Calculated properties

formula; symmetry; functional; remark; ΔE_mix vs. Fm-3m NbC and Fm-3m NbN [meV per atom]
cubic Nb4C3N; Pm-3m, No. 221; PBEsol; doubtful: the cell and its end members may not have kept one structure; -16.43